First-principles data

MgCp2 adsorbed on aminated monoclinic HfO2(001), with 3.8 bridging NH2 and 3.8 bridging OH per nm², coverage 0.95 per nm², intact
functional: r2SCAN+rVV10
remark: partly dissociated, with a bond stretched by over 18%; the surface is metastable, as it has a lower form
shortest bond from adsorbate Mg to surface O: 2.00 Å
largest change in Mg-C bond length on adsorption: 1.060 Å
largest change in C-C bond length on adsorption: 0.019 Å